Calculated properties

Task: estimate the LAK ΔSCF on r2SCAN geometries result for an O atom (neighbours Ga at 1.95 Å (which has 4 O), Zn at 2.07 Å (3 O), Zn at 2.09 Å (5 O), In at 2.11 Å (4 O); 2.42 Å from the defect) at an O vacancy (charge 0; the missing O was bonded to 1 In, 1 Ga and 1 Zn; nearest metals Ga at 1.6 Å, Zn at 1.8 Å, In at 2.5 Å, Zn at 3.2 Å and Ga at 3.3 Å) in amorphous In-Ga-Zn oxide (In:Ga:Zn = 1:2:1) (remark: not checked against measurements; a learned potential made the glass).
Answer: O 1s XPS binding energy shift vs. the mean over O atoms in the defect-free film 0.11 eV

Q: What does HSE06 ΔSCF give for an O atom (bonded to 4 Hf at 2.06 to 2.50 Å; 2.6 Å from the defect's centre; 4.3 Å into the amorphous HfO2 from the interface) at an O vacancy (charge 0; 5.1 Å into the amorphous HfO2 from the interface) in a stack of amorphous HfO2 film on amorphous Al2O3 (remark: atoms' shifts narrowly missed their lab check; one small model of the interface)?
A: The O 1s core-level shift relative to the same atom in the defect-free structure is 0.00 eV.